Computed values

| crystal | space group | case | theory | remark | result |
|---|---|---|---|---|---|
| diamond cubic Si | - | Ru_i, charge q = 0, 2S = 2 | PBEsol | from a small supercell, whose images affect the defect strongly | isotropic on-site force constant of Ru 6.8 eV/Å² |
| zinc-blende GaP | F-43m | Ru_Ga, charge state +1 | PBEsol | from a small supercell, whose images affect the defect strongly | isotropic on-site force constant of Ru 19.2 eV/Å² |
| 4H-SiC | - | Ru_Si, 4H, Si(h) site, q = +1, S = 1/2 | PBEsol | rough, as its electronic state depends on the k-points; the force constants are rough; sensitive to a small gap between the defect's levels | on-site IFC of Ru (softest axis) 19.2 eV/Å²; on-site IFC of Ru (intermediate axis) 20.4 eV/Å²; on-site spring constant k_max of ruthenium in the direction of greatest stiffness 27.7 eV/Å² |